First-principles data

r²SCAN+rVV10 predicts that a free-standing (011) film of 8 cation layers cut from polar orthorhombic (Pca21) HfO2 (polar axis c, at +1.5% biaxial strain, bare) (remark: not checked against measurements; it may have no barrier to the lower form; only metastable) has an average bond length in cation layer 7 from the positive polar surface of 2.120 angstrom and an average bond length in cation layer 8 from the positive polar surface of 2.080 angstrom. r²SCAN+rVV10 predicts that an unsupported 8-cation-layer (001) slab cleaved from ferroelectric o-Hf0.5Zr0.5O2 (Pca21) (P along c, Hf and Zr ordered on alternate planes, F⁻ adsorption on the positive side and F-for-O substitution on the negative side, 1 of each per 26 Å²) (remark: not checked against measurements) has an average bond length in cation layer 7 from the positive polar surface of 2.141 angstrom and an average bond length in cation layer 8 from the positive polar surface of 2.095 angstrom.